According to DFT-HSE06, an O vacancy with added H and F near the interface of SiO2 on the polar faces of 4H-SiC (0.9 Å into the amorphous SiO2 from interface 1, the Si face, (0001), of 4H-SiC against SiO2) (remark: one site in one model; this method missed its lab check) has an isotropic HFCC (29Si) of the atom with the largest spin population, charge state +1 of -120.2 MHz.
At the DD-r2SCAN level, Sc_Ti in anatase O₂Ti (total spin moment of 1 μB in the 0 charge state and 0 μB in the -1 charge state) (remark: the same atoms are lower as another defect; from an extrapolated curve; such values missed their lab check) shows an energy released on relaxing charge state 0 from the equilibrium geometry of charge state -1 to its own of 1.22 eV and a Huang–Rhys factor for lattice relaxation after the charge-state change -1 → 0, evaluated in charge state 0 of 28.
According to DFT-HSE06, a nearest-neighbor N_O–Si_Zr pair in monoclinic O₂Zr (P2₁/c) (ground-state configuration in each charge state) (remark: not checked against measurements) has a formation energy change ΔE_form at the VBM for defect charge -1 and a -1.5% hydrostatic change in cell volume of 67 meV, a formation energy change ΔE_form at the VBM for defect charge -1 and a +1.5% hydrostatic change in cell volume of -34 meV, an E_form(ε_biax = -2%) − E_form(ε_biax = 0), (001) plane, q = -1, E_F = E_V of -187 meV, an E_form(ε_biax = +2%) − E_form(ε_biax = 0), (001) plane, q = -1, E_F = E_V of 68 meV, a formation energy change ΔE_form at the VBM for defect charge -1 (uniaxial stress ∥ [100], -1% strain) of 18 meV and a formation energy change ΔE_form at the VBM for defect charge -1 (uniaxial stress ∥ [100], +1% strain) of -8 meV.
According to transition-state theory on r2SCAN+rVV10, isolated Nb(ads) at step B (triangular microfacet) of Cu(111) (remark: this method missed its lab check on barriers; the adatom is metastable, as it's lower once it enters or rearranges the surface; functionals disagree on its spin; only a scale, as the barrier is under 3 kT) has a terrace hopping rate per path at 25 °C of 7.4e+11 s⁻¹, a terrace hopping rate per path at 100 °C of 8.3e+11 s⁻¹, a terrace hopping rate per path at 250 °C of 9.5e+11 s⁻¹ and a terrace hopping rate per path at 400 °C of 1e+12 s⁻¹.
At the r2SCAN on HSE06 geometries level, Ni_Hf in HfO₄Si (I4₁/amd) (charge -1, spin 3/2, about Cs symmetry, nucleus: O with 1 Si at 1.63 Å, 1 Ni at 2.10 Å and 1 Hf at 2.21 Å, 2.1 Å from the atom with the most spin, mean of 2 alike) (remark: the sign means little, as η is near 1) shows an electric quadrupole interaction constant eQV_zz/h of O-17 of -4.08 MHz.
At the RPBE on rescaled rev-vdW-DF2 geometries level, subsurface interstitial B beneath the ferromagnetic Ni(111) surface (B areal density 2.1 nm⁻², energetically preferred site in the top 2.15 Å of the solid) (remark: the same calculation in rev-vdW-DF2 missed its lab check on pure metals) shows a solution energy of boron with respect to gaseous BH₃ less 3/2 H₂ (exothermic negative) of -0.88 eV and an energy relative to the B adatom of -0.63 eV.
At the rev-vdW-DF2//r2SCAN+rVV10 level, the etch step (*N)2(*NH)Si(NH2) + HF(g) + H2O(g) → (*N)2SiF(NH2)···*NH2 + H2O(g) (HF adding across the Si-N back bond (to *NH), with H2O as the proton's relay) on amorphous Si₃N₄ slab bearing 4.3 NH₂ and 4.3 NH per square nanometer of surface (at the Si starting from N at 1.71, 1.71, 1.81 and 1.85 Å, 1.16 nm² surface cell) (remark: not checked against measurements; one patch of a glass that a learned potential made; one site of one small amorphous model; the surface is metastable, as it has a lower form) shows a total binding energy of the two coadsorbed reactants relative to the free molecules and surface (negative if bound) of -1.68 eV.
According to binary-encounter-Bethe (BEB) theory on G0W0 levels//ωB97X-D3(BJ), gaseous Mo(NtBu)2(NH2)2 (name: diamidobis(tert-butylimido)molybdenum) (remark: not checked against measurements) has a ⟨σ_ion v⟩ for Maxwellian electrons at kT_e = 2 eV of 1.3e-15 m³/s, a ⟨σ_ion v⟩ for Maxwellian electrons at kT_e = 3 eV of 9.6e-15 m³/s, a ⟨σ_ion v⟩ for Maxwellian electrons at kT_e = 5 eV of 5.8e-14 m³/s and a ⟨σ_ion v⟩ for Maxwellian electrons at kT_e = 10 eV of 2.9e-13 m³/s.
According to rev-vdW-DF2, (CH₃)₂NNH₂ adsorbed on a Ru(0001) slab already carrying 1.9 chd per nm² (1.59 nm² cell, chd: 1,3-cyclohexadiene) (remark: this method missed its lab check on clean surfaces) has a chemisorption or physisorption energy (negative if bound) of -1.28 eV.
At the DD-r2SCAN level, Be on B's site next to O on N's site in BN (F-43m) (in its lowest form at each charge) (remark: not checked against measurements) shows a relaxation volume ΔV_rel of the 0 charge state of 2.2 Å^3, a formation energy sensitivity to equibiaxial tensile strain in the (001) plane for the defect with charge 0, ∂E_form/∂ε of -89 meV/%, a lowest slope of formation energy vs. tensile strain among defect orientations, uniaxial stress along [110], charge 0 of -51 meV/% and a maximum ∂E_form/∂ε over orientations, uniaxial tension along [110] with lateral relaxation, charge state 0 of -40 meV/%.
According to DFT-r2SCAN, an O atom (bonded to 2 In and 1 Ga; 3.00 Å from the defect) at an O vacancy (charge +2; the missing O was bonded to 1 In, 1 Ga and 1 Zn; nearest metals Ga at 2.1 Å, Zn at 2.1 Å, In at 2.2 Å, Ga at 3.1 Å and Ga at 3.3 Å) in amorphous In-Ga-Zn oxide (In:Ga:Zn = 3:2:1) (remark: such values missed their lab check; a learned potential made the glass) has a C_Q (e²qQ/h) of ¹⁷O of 4.96 MHz and an electric-field-gradient (EFG) asymmetry η of 0.57.
According to r2SCAN on PBEsol geometries, Ga randomly substituted for Al in AlNi (Pm-3m) (concentration 12% on the aluminum sublattice, 6.1 per 100 sites overall) has an approximate Ni share of the projected DOS at the Fermi level of 88 %, an approximate Al share of the projected DOS at the Fermi level of 8 % and an approximate Ga share of the projected DOS at the Fermi level of 3 %.
At the r2SCAN molecular dynamics level, one impact of a neutral 15 eV Ar atom on non-crystalline SiO₂ with Si-CH₃ groups at 4.1 per nm² (normally incident, aim offset 0.1 Å from the highest Si atom, line passing H (1.7 Å above the top) at 1.28 Å and C (0.8 Å above the top) at 1.40 Å, slab 0 K, depth origin at the host's highest atom, increasing downward, negative above) (remark: one trajectory, not a mean; a learned potential made the glass) shows a depth of the incident particle at 46.3 fs of -1.18 angstrom, a depth of the incident particle at 68.8 fs of -1.32 angstrom, a depth of the incident particle at 86.8 fs of -1.83 angstrom, a depth of the incident particle at 104.5 fs of -2.35 angstrom, a depth of the incident particle at 139 fs of -3.37 angstrom and a depth of the incident particle at 155.5 fs of -3.87 angstrom.
According to HSE06 on r2SCAN geometries, an O atom (bonded to 3 In; 3.06 Å from the defect) at an O vacancy (charge +2; the missing O was bonded to 4 In; nearest metals In at 2.5 Å, In at 2.5 Å, In at 2.5 Å, In at 2.7 Å and In at 3.5 Å) in glassy In₂O₃ (remark: such values missed their lab check; a learned potential made the glass) has a C_Q (e²qQ/h) of ¹⁷O of 5.96 MHz.
According to HSE06 on r2SCAN+rVV10 geometries, HfS2 (P-3m1) with Br on 2.08% of the S sites (6.2×10²⁰ cm⁻³) (bulk layered crystal, periodic array of neutral dopants, at the undoped r2SCAN+rVV10 lattice, no spin-orbit coupling) (remark: not checked against measurements) has a root-mean-square matrix element for electron scattering by dopants, multiplied by the cell volume, at wavevector transfer 1.00 Å⁻¹ and 0.00 eV from the band edge of 45 eV Å³.
According to B2GP-PLYP-D3(BJ)//ωB97X-D3(BJ), the gas-phase dipolar dissociation e⁻ + MoCl₅(py) → MoCl₅⁻ + py⁺ + e⁻ (py: pyridine) (remark: not checked against measurements) has a 0 K thermochemical limit for the reaction of 6.39 eV.
At the DFT-HSE06 level, Ta_Al in Al₂MgO₄ spinel (Fd-3m) (using elemental reference phases for the atomic chemical potentials) (remark: a hybrid suits this metal reservoir poorly; not checked against measurements) shows an energy of defect formation with the Fermi level at the gap centre of 2.46 eV, a stable charge state q at midgap E_F of 2 e, a defect formation energy of the +2 charge state for E_F at the valence band edge of -4.73 eV, a defect formation energy of the +1 charge state for E_F at the valence band edge of -0.61 eV, a defect formation energy of the 0 charge state for E_F at the valence band edge of 4.59 eV and a defect formation energy of the -1 charge state for E_F at the valence band edge of 10.78 eV.
At the DFT-r2SCAN level, an O atom (bonded to 1 Ga and 2 Zn at 1.84 to 1.90 Å) in amorphous Ga-Zn mixed oxide with a molar Ga-to-Zn ratio of 1:2 (sample 5, generated by quenching, no defect introduced) (remark: such values missed their lab check; a learned potential made the glass) shows a C_Q (e²qQ/h) of ¹⁷O of 3.93 MHz and an electric-field-gradient (EFG) asymmetry η of 0.48.
At the DFT-HSE06 level, an N vacancy near the interface of Al2O3 on Al0.25Ga0.75N(0001) (6.1 Å into the Al0.25Ga0.75N from interface 2, the N face, (000-1), of Al0.25Ga0.75N against Al2O3, at a site bonded to 4 Ga) (remark: one site in one model; not converged with the cell's size; this method missed its lab check) shows an effective Hubbard correlation energy U of the defect at charge +2 of -0.02 eV.
At the rev-vdW-DF2 level, a single Na adatom on θ-TaN(0001) where NH fills every position of the next N (remark: the same calculation in r2SCAN+rVV10 missed its lab check on barriers; an idealized termination) shows an adatom migration barrier for hopping in the most favourable direction of 0.278 eV.
At the DFT-r2SCAN level, Ir grain-boundary diffusion in fcc Rh along the Σ5 (310)[001] symmetric tilt boundary (remark: this method missed its lab check) shows an activation energy Q for diffusion parallel to [001], incl. any defect formation of 1.54 eV.
At the DFT-PBEsol level, the band of the antisymmetric Si-C stretch of CH3 bonded to Si (mixed with the rock of CH3 bonded to Si; 2 modes per cell) at the reacting site after the step N-H* + SiMe3(NMe2) → N-SiMe3* + HNMe2 on AlN(10-10) with all Al on-top sites singly occupied by NH₂ and all N on-top sites by H (cell covering 0.9 square nanometres) (remark: not checked against measurements; the product may have lower forms) shows an infrared intensity per cell for polarization perpendicular to the surface of 0.7 km/mol.
At the r2SCAN ΔSCF level, Ta on Hf's site next to a vacancy of Hf in HfZrO4 (Pc) (polar orthorhombic phase, Hf and Zr in alternate (001) planes, charge -3, atom: O with 2 Zr at 2.05 to 2.10 Å and 1 Hf at 2.12 Å, 2.3 Å from the defect) (remark: such values missed their lab check) shows a ΔE_B(O 1s) relative to the same site in the perfect lattice of -1.20 eV, an O 1s binding energy minus its site-averaged value in the defect-free lattice of -0.98 eV, an initial-state O 1s binding-energy shift with respect to the corresponding site in the pristine crystal of -1.08 eV and a final-state relaxation contribution to the O 1s BE shift from the perfect-lattice value at the same site of -0.12 eV.
According to rev-vdW-DF2 on r2SCAN+rVV10 geometries, the reaction Te-O + NH3 → Te-NH2 + H-O of one molecule with one Te-O bond in TeO₂ with an amorphous structure (one bond chosen for product stability, 2.12 Å long, coordination 4 O at the attacked Te and 2 Te at the leaving O, angle at that O 141°) (remark: barely checked against measurements; a learned potential made the glass; other bonds change too; probably about 0.2 eV too low, to judge by coupled cluster on molecules; the highest of 2 saddles) has a ΔE‡ relative to the molecule's lowest minimum beside the bond of 0.10 eV.